1. monoclinic CuNiFe4O8 (C2/m): r2SCAN+U (remark: without LO-TO splitting) highest Γ-point phonon frequency 694 cm^-1
2. tetragonal Zn2PdO4 (P4122), T = 600 K: DFT (r2SCAN) phonon frequency below which 50% of the heat is carried 51 cm^-1, phonon frequency below which 90% of the heat is carried 95 cm^-1
3. BaBi2O6 (Fddd): DFT (r2SCAN) phonon free energy at 50 K 56 meV/atom, phonon free energy at 100 K 53 meV/atom, phonon free energy at 200 K 39 meV/atom, phonon free energy at 298 K 17 meV/atom, phonon free energy at 600 K -89 meV/atom, phonon free energy at 1000 K -285 meV/atom
4. tetragonal Y2CdGe2 (P4/mbm), n-type carriers: HSE06 with spin–orbit coupling maximum S²σ/τ at 300 K 0.0094 ×10¹⁰ W/(m K² s)
5. tetragonal NbOBr3 (P-421m): r2SCAN+rVV10 heat capacity per unit mass at constant volume and 298 K 0.323 J g⁻¹ K⁻¹
6. fluorite-type PtSn2 (Fm-3m): PBEsol with spin–orbit coupling critical temperature Tc (Coulomb pseudopotential μ* = 0.10) 0.19 K, critical temperature Tc (Coulomb pseudopotential μ* = 0.16) 0.00 K
7. defect chalcopyrite MnGa2Se4: DFT (r2SCAN) per cent change in a-axis length for a unit-cell volume change of 1 per cent 0.39, Δc/c0 in percent at a ΔV/V0 of 1% 0.23
8. orthorhombic ZrAs2 (Pnma): DFT (r2SCAN) plasma frequency along the a axis 2.1 eV, b-axis plasma energy 2.0 eV, c-axis plasma frequency 1.2 eV
9. orthorhombic BaB4S7 (Pmn21), T = 600 K: DFT (r2SCAN) median heat-carrier MFP 28 nm, median group velocity vg of the heat carriers 3.0 km/s, median lifetime of the phonons responsible for heat conduction 9.0 ps
10. rhombohedral DyZnPO (R-3m): DFT (r2SCAN) hole polaron coupling constant (Froehlich alpha) 0.940, binding energy E_pol of a hole polaron 47 meV, polaron mass for holes 0.54 m₀, effective longitudinal optical phonon frequency 48 meV
11. TiSb3S8 (R-3m), at 600 K: r2SCAN+rVV10 cubic anharmonicity of the forces at classical thermal amplitudes as a percentage of the harmonic term 24, percentage of the inverse lifetime of heat-carrying phonons due to four-phonon collisions 10, tunnelling contribution as a percentage of thermal conductivity 12
12. orthorhombic Bi2MoO6 (Cmce): r2SCAN with spin–orbit coupling (remark: The undoped crystal's own electrons and holes change the coefficient by 10 μV/K or more up to 10¹⁹ per cm³ at 600 K and up to 10²⁰ at 900 K, and the second set's often at heavier doping and lower temperature too. Those values, of which some even have their sign reversed, hang on the gap, and on giving electrons and holes the same relaxation time. r2SCAN usually makes a gap too narrow. HSE06 gives these bands a gap of 1.02 eV) undoped Seebeck coefficient at 300 K in the density-of-states scattering model -817 μV K⁻¹, undoped Seebeck coefficient at 600 K in the density-of-states scattering model -426 μV K⁻¹, undoped Seebeck coefficient at 900 K in the density-of-states scattering model -291 μV K⁻¹